Computed values

Within DFT (PBEsol), a Zn-on-Ga substitution (next to 1 As and 3 Sb) in Ga2Al3As4Sb (Cm, monoclinic) (1 out of 6) is found to have a computed energy of the lowest unoccupied state relative to the highest occupied state of 0.000 eV.